Simulation summary

We ran r²SCAN+rVV10 with HSE06 band edges on CdF₂ (110) deposited on BaSiO₃ (001) and found that its valence-band offset (CdF₂ minus BaSiO₃) is -2.23 eV and its conduction-band offset (CdF₂ minus BaSiO₃) is -3.46 eV.
We ran r²SCAN+rVV10 with HSE06 band edges on AlN (112̄0) deposited on YScO₃ (110) and found that its valence-band offset (AlN minus YScO₃) is 1.07 eV and its conduction-band offset (AlN minus YScO₃) is 0.415 eV.
We ran r²SCAN+rVV10 with HSE06 band edges on Fm-3m CsH(100) on Ia-3 Sc2O3(100) and found that its valence-band offset (CsH minus Sc₂O₃) is 1.24 eV and its conduction-band offset (CsH minus Sc₂O₃) is -1.23 eV.
We ran r²SCAN+rVV10 with HSE06 band edges on LaInO₃ (001) deposited on BiInO₃ (010) and found that its valence-band offset (LaInO₃ minus BiInO₃) is -0.544 eV and its conduction-band offset (LaInO₃ minus BiInO₃) is -0.0327 eV.